compound & symmetry & system & theory & remark & formation energy [eV per atom] & experimental value \\
\hline
Hg5S2SeTe2 & R3m & - & PBEsol & - & -0.15 & - \\
tetragonal intermetallic HfTiNbGa & P4mm & - & MACE-MPA-0 (machine-learned potential) & - & -0.28 & - \\
NbVCl6 & I4/mmm & - & HSE06 & not the ground state & -1.43 & - \\
hexagonal Pd₂Si & - & - & optB86b-vdW & - & -0.68 & formation enthalpy = -240 kJ/mol, or -0.828 eV/atom (298 K) \\
K2NaSbS2Se2 & Fmm2 & - & PET-OMAD-S+D3(BJ) (machine-learned potential) & - & -0.90 & - \\
monoclinic Sc₃Br₂ClI₆ & Cm & - & vdW-DF3-opt2 & - & -1.57 & - \\
monoclinic Cu₂HgGeTe₃Se & Cm & - & LDA & doubtful: it includes the strain energy of another functional's geometry & -0.10 & - \\
rhombohedral potassium sodium yttrium iodide K₂NaYI₆ & R3 & - & r²SCAN & - & -1.78 & - \\
orthorhombic gallium aluminum antimonide GaAl₂Sb₃ & Cmc2₁ & - & PET-MAD-S 1.6 (machine-learned potential) & - & -0.24 & - \\
tetragonal intermetallic TaNi₄Al₅ & P4/mmm & - & PBEsol & - & -0.59 & - \\
Cd2Sn2AsP2Sb & C2 & - & PBEsol & - & -0.04 & - \\
trigonal calcium strontium niobium oxide Ca₃SrNb₂O₉ & P3̄m1 & - & MACE-MPA-0 (machine-learned potential) & - & -2.88 & - \\
monoclinic Al₄Se₃S₂ & C2/m & - & HSE06 & - & -0.80 & - \\
Rb3TlSi2Se6 & P1 & - & PBEsol & - & -0.84 & - \\
rhombohedral ZrSiC₂ & R3m & - & PBEsol & - & 0.03 & - \\
tetragonal titanium tantalum antimonide Ti₂TaSb & P4/mmm & - & TPSS & - & -0.36 & - \\
Ti2ZrZn & P4mm & - & MACE-MPA-0 (machine-learned potential) & - & -0.11 & - \\
CdY3C & Pm-3m & - & r²SCAN & - & -0.47 & - \\
hexagonal intermetallic Mn₃Pt & P6₃/mmc & - & LDA & doubtful: it includes the strain energy of another functional's geometry & -0.23 & - \\
trigonal CuGeBi & P3m1 & - & PBEsol & - & 0.16 & - \\
MgGa2SnN4 & Pmm2 & - & PBEsol & - & -0.46 & - \\
hexagonal titanium ruthenium aluminum carbide Ti₆RuAlC₄ & P6̄m2 & - & HSE06 & doubtful: it includes the strain energy of another functional's geometry & -0.89 & - \\
Rh4Ni2AlIn5 & I4/mmm & - & PBEsol & - & -0.40 & - \\
monoclinic scandium niobium oxide ScNbO₄ & P2₁/c & - & r2SCAN+D3(BJ)-ATM & - & -3.35 & - \\
RbMgN3O6 & R3 & - & r²SCAN & - & -0.94 & - \\
orthorhombic KAu₂PSe₄ & I222 & - & r²SCAN & - & -0.43 & - \\
monoclinic gold germanide Au₅Ge & C2/m & - & HSE06 & doubtful: it relaxed to a cell whose proportions differ from the given one's by over 8% & 0.07 & - \\
NaAgGa2O4 & R-3m & 2 + 2 superlattice & MACE-MPA-0 (machine-learned potential) & - & -1.52 & - \\
orthorhombic intermetallic TiMoPtAl₅ & Pmm2 & - & r2SCAN+rVV10 & - & -0.52 & - \\
trigonal thallium zinc indium chloride TlZnInCl₆ & P312 & - & r²SCAN & - & -1.34 & - \\
monoclinic Al₆AsP₂Sb₃ & C2/m & - & r²SCAN & - & -0.13 & - \\
tetragonal intermetallic MnNbPt₂ & P4/mmm & - & HSE06 & - & -0.64 & - \\